DFT results

formula & space group & case & functional & remark & result \\
\hline
amorphous TiO2 with 4.1 OH per nm² & - & reaction O-H* + HfCl4 → O-HfCl3* + HCl at a full inhibitor layer of (dimethylamino)trimethylsilane (bound by SiMe3(NMe2) + H* → SiC3H9* + C2H7N; 3.4 per nm²), less one molecule per cell,, 1.46 nm² cell, gas at 10 Pa & transition-state theory on ωB97M-V//r2SCAN+rVV10 & not checked against measurements; one patch of a glass that a learned potential made; with estimated vibrations & lg(r_net / s⁻¹) per site, competing pathways excluded, T = 150 °C 0.2; lg(r_net / s⁻¹) per site, competing pathways excluded, T = 250 °C 2.7; lg(r_net / s⁻¹) per site, competing pathways excluded, T = 350 °C 3.9 \\
pristine Ru(0001) & - & surface Ru atom (bonded to 9 Ru, and to 2 Si of the adsorbate; 0.1 Å above the adsorbate-free surface's top heavy atom) beside reacted Si2Cl6 (split into ClSi (on Ru), 3 × Cl (on Ru) and Cl2Si (on Ru)), coverage 0.99 per nm² & PBEsol ΔSCF on r2SCAN+rVV10 geometries & its lab check passed, but had no case like this; other products may be lower & BE(Ru 3d5/2) relative to the Fermi edge with single-line experimental calibration 279.68 eV; Ru 3d5/2 BE shift from the substrate signal -0.31 eV \\
SiI3OCH3 on Si-terminated NbSi2(10-12) & - & - & RPBE//rev-vdW-DF2 & the same calculation in rev-vdW-DF2 missed its lab check & adsorption energy, with more negative values meaning stronger binding 0.33 eV; ΔE_form against gas-phase CH4, H2O, SiH4, HI and H2 -0.83 eV \\
a-InGaZnO (In:Ga:Zn = 2:1:1) & - & In atom (bonded to 5 O; 3.30 Å from the defect) at interstitial H (charge -1; as H on metal; nearest metals Zn at 1.7 Å, Zn at 1.7 Å, In at 2.5 Å, Ga at 3.0 Å and Zn at 3.2 Å) & HSE06 on r2SCAN geometries & such values missed their lab check, which had only other elements; a learned potential made the glass; usually not the lowest form at this charge & ¹¹⁵In C_Q 295 MHz \\
polar orthorhombic (Pca21) ZrO2 with Mn on 3.12% of the cation sites and compensating vacancies on 1.56% of the O sites & - & stress-free, one quasi-random Zr31MnO63 cell & HSE06 hybrid DFT & not checked against measurements & mean electronic dielectric constant 4.65 \\
non-crystalline In-Zn oxide of metal composition In:Zn = 1:3 & - & O atom (of a hydroxyl; neighbours Zn at 1.97 Å (which has 5 O), In at 2.10 Å (6 O); H at 1.011 Å; 1.01 Å from the defect) at interstitial H (charge +1; as a hydroxyl; nearest metals Zn at 2.3 Å, In at 2.5 Å, Zn at 2.7 Å, Zn at 2.7 Å and Zn at 2.8 Å) & HSE06 on r2SCAN geometries & such values missed their lab check; a learned potential made the glass; includes a lasting rearrangement of the glass & C_Q(¹⁷O) -3.71 MHz; quadrupolar asymmetry parameter ηQ 0.70 \\
bilayer of α-In2Se3-type Ga2S3 (fourfold side down) midway between AbBcA BcCaB and AbBcA CaAbC stacking & - & sites lettered from the bottom, anions in capitals & rev-vdW-DF2 & not checked against measurements; sensitive to the choice of valence shells & energy relative to AbBcA BcCaB stacking 17.55 meV per unit cell; d_int (distance between the layers' facing atomic planes) 3.218 Å \\
amorphous SiO2 with a methylated surface, used as a model of SiOCH, having 2.8 Si-CH3 and 1.4 OH per square nanometer & - & reaction O-H* + MoCl5 → O-MoCl4* + HCl at a full inhibitor layer of acetic acid (bound by AcOH + OH* → C2H3O2* + H2O; 0.7 per nm²), 1.45 nm² cell & r2SCAN+rVV10 & one patch of a glass that a learned potential made; the slab may have a lower form & Bader atomic charge of the O atom taking part in the reaction, at the transition state -1.35 e; Bader atomic charge of the H atom taking part in the reaction, at the transition state 0.51 e; Bader atomic charge of the Mo atom taking part in the reaction, at the transition state 2.18 e; Bader atomic charge of the Cl atom taking part in the reaction, at the transition state -0.48 e \\
isolated neutral Cl–Pd atom pair & - & lowest electronic state found, spin-unrestricted & scalar-relativistic r2SCAN & - & N↑ − N↓ at 1.2 Å separation 1; N↑ − N↓ at 1.3 Å separation 1; N↑ − N↓ at 1.4 Å separation 1; N↑ − N↓ at 1.5 Å separation 1; N↑ − N↓ at 1.6 Å separation 1; N↑ − N↓ at 1.8 Å separation 1 \\
amorphous Al2O3 surface with an OH density of 7.2 nm⁻² & - & MoCl5 adsorbed on a full inhibitor layer of methanesulfonic acid (bound by MeSO3H + OH* → CH3SO3* + H2O; 3.6 per nm²), 1.11 nm² cell & optB88-vdW//r2SCAN+rVV10 & not checked against measurements; one patch of a glass that a learned potential made; the slab has a lower form & molecular adsorption energy (negative if bound) -1.15 eV \\
V_O + 2 H near the a-Al2O3/a-InGa3Zn2O8 interface & - & 1.2 Å into the amorphous Al2O3 from interface 1 & HSE06 hybrid DFT & one site in one model; this method missed its lab check & isotropic 67Zn hyperfine splitting constant of the atom bearing the most spin density, in the +1 charge state 743.1 MHz \\
single Cu atom on free-standing graphene with a six-atom vacancy (one ring removed) whose 6 edge atoms are substituted by O & - & - & r2SCAN+rVV10 & not checked against measurements & through-sheet diffusion barrier from where the atom lands 0.43 eV \\
gas-phase dissociative electron attachment e⁻ + SiMe(NCO) → SiMe + NCO⁻ & - & - & B2GP-PLYP-D3(BJ)//ωB97X-D3(BJ) & not checked against measurements & thermochemical threshold Eth(0 K) 1.31 eV \\
organosilicate glass (SiCOH) with CH2 as a quarter of its bridges (modelled as Si32C16O48H32) & - & reaction Si-C + HCl → Si-Cl + H-C of one molecule with one Si-C bond, at one 1.9 Å bond picked for a low product, with the attacked Si bonded to 1 O and 3 C, and the leaving C to 2 H and 2 Si at angles of 108°, 109° and 117° to the bond & PBE0-D3(BJ) on r2SCAN+rVV10 geometries & the same calculation in r2SCAN+rVV10 missed its lab check on reaction energies; the glass is a bond-switching model & reaction energy relative to the gas-phase molecule and the pristine glass (negative = exothermic) -1.11 eV \\
dissociation of adsorbed CH3NH into adsorbed CH3N and H on the Co/Si-terminated CoSi2(110) surface & - & - & rev-vdW-DF2 & not checked against measurements & reaction energy at infinite separation of the adsorbed species 0.10 eV \\
zinc-blende InP & F-43m & Ir on In's site, net spin 0 μB at charge +2 and 1 μB at charge +1 & HISS & such values missed their lab check & E_rel (q = +2, from the q = +1 geometry) 0.21 eV; dimensionless Huang–Rhys coupling constant S for the defect relaxing in charge state +2 from its charge +1 geometry 12; effective mode energy in charge state +2, one-dimensional +2/+1 configuration coordinate 16 meV; E_rel (q = +1, from the q = +2 geometry) 0.22 eV; dimensionless Huang–Rhys coupling constant S for the defect relaxing in charge state +1 from its charge +2 geometry 12; effective mode energy in charge state +1, one-dimensional +2/+1 configuration coordinate 17 meV \\
gaseous CH3C(CH2)(CH3)NHNH2 & - & - & ωB97M-V//ωB97X-D3(BJ) & not checked against measurements & adiabatic ionization potential with rearrangement of the cation 4.64 eV \\
O-for-N substitution at the (21-30) 180° domain wall of wurtzite-structure AlN & - & an IDB* with a kink every 2½ cells, whose step moves those kinks, at +4% biaxial strain across the polar axis, charge +1, one defect per 83 Å² of wall & r2SCAN+rVV10 & not checked against measurements & domain-wall motion barrier without the defect, for the same wall area 0.665 eV \\
Mg-Zr co-doped wurtzite AlN with 4.17% Mg and 4.17% Zr on the cation sites & - & stress-free, one quasi-random Al44Mg2Zr2N48 cell & HSE06 on r2SCAN+rVV10 geometries & this method missed its lab check & calculated band gap Eg (counting any defect levels) 5.00 eV \\
single O atom inserted into amorphous Ta2N & - & mean over cells, at the highest saddle of the easiest endless path & r2SCAN meta-GGA & a learned potential made the glass & distance from O to the nearest host atom 1.95 Å; coordination number of O 3 \\
AlI3/Al3Sc(111) with mixed Al/Sc termination & - & - & rev-vdW-DF2 & - & ΔE_ZPE,ads 0 eV; net Bader charge of the adsorbate -0.93 e; ΔΦ_ads at an area of 1.16 nm² per adsorbate 0.19 eV; ω_max of the adsorbate (harmonic) 284 cm-1 \\
clean amorphous InGaZnO4 surface & - & surface O atom (bonded to Ga and Zn; accepting an H bond from N; 0.2 Å below the adsorbate-free surface's top heavy atom) beside intact adsorbed SiMe3(NHSiMe3), coverage 0.86 per nm² & PBEsol ΔSCF on r2SCAN+rVV10 geometries & its lab check passed, but had no case like this; one small patch, and a learned potential made the glass; a bond of the surface opens & O 1s XPS binding energy referred to the vacuum level of the surface before adsorption and calibrated to a single measured peak 535.61 eV; O 1s BE shift from the substrate signal -0.47 eV \\
bare (100) face of TiN & - & reaction RuCp2 → C10H9Ru* + H* (by C-H scission, with the H going to the surface's N; RuCp2 = bis(cyclopentadienyl)ruthenium) at a full inhibitor layer of aniline (bound by aniline → C6H6N* + ½ H2; 4.5 per nm²), less one molecule per cell,, 1.78 nm² cell & rev-vdW-DF2//r2SCAN+rVV10 & not checked against measurements & ETS relative to the separated reactants 1.38 eV; activation barrier relative to the adsorbed state 2.52 eV; inhibitor-induced shift in transition-state energy (inhibited minus uninhibited surface, each at its best site) 0.97 eV; energy of the adsorbed products relative to the separated reactants 1.27 eV \\
Zr-substituted anatase TiO2 (1 Zr on Ti sites per 8 formula units) & - & (101) film at -2% biaxial strain, space group Cm, the ideal anatase cell's axes & r2SCAN+rVV10 & not checked against measurements; includes local shifts around the defects & average a-axis polar displacement of titanium atoms 0.022 Å; site-averaged Ti polar displacement δb 0.000 Å; average polar displacement of Ti along c 0.002 Å \\